Calculations on CsRbFe4As4 (Cmmm) with LDA yield a net magnetic moment μ of 0.3 μB per atom.
Calculations on ordered Ga0.5Al0.5N (P3m1) with r²SCANh yield a computed minimum direct band gap of 3.813 eV.
Calculations on Mg7PbSe6Te2 (Amm2) with PBE0@PBE yield a computed band gap Eg of 3.1 eV.
In the lab, Ti (hexagonal) shows a band gap of 0 eV (a metal, no gap). With TPSS, we obtain for omega-phase titanium a computed band gap Eg of 0.0 eV.
As measured, Rh (cubic, Fm-3m) at ambient pressure has a melting point of 2236 K. Calculations on Rh (Fm-3m) (at 10 GPa) with r2SCAN yield an electronic DOS in a window of about ±0.2 eV centered on the Fermi energy of 1.194 states/eV per atom, a mean Fermi speed of 6.601 10⁵ m/s and a Tm of 2347 K.
Calculations on Ag6GaAlF12 (R-3m) with PET-MAD-S 1.6 (machine-learned potential) yield a lowest zone-center optical phonon frequency (negative if imaginary) of -132.5 1/cm.
Calculations on MgY4ScOs2 (R-3m) (external pressure of 3 GPa) with PET-OMat-S (machine-learned potential) yield a mean atomic volume of 22 Å³/atom.
With PBE, we obtain for CrNi4Tl (P3m1) a mean atomic volume of 13 Å³/atom.
With r²SCAN+rVV10, we obtain for Na4Co4PAs3 (Pmm2) an electronic DOS in a window of about ±0.4 eV centered on the Fermi energy of 0.629 states/eV per atom.
With PBE+D3(BJ), we obtain for In4Te2SeS (P3m1) a mean atomic volume of 31 Å³/atom.
Calculations on ordered Si0.5Ge0.5S2 (P21) with HSE06@PBE yield a computed band gap Eg of 2.9 eV.
With PBE+D3(BJ), we obtain for LiAgS (F-43m) (remark: without LO-TO splitting) a highest-frequency Γ mode without LO–TO splitting of 279 1/cm.